DFT results

r²SCAN gives SrHfN2 [P4/nmm] an E_f of -1.63 eV per atom.
r2SCAN+U predicts that ZnNi₉O₁₀ [P1̄] has an E_f of -1.27 eV per atom.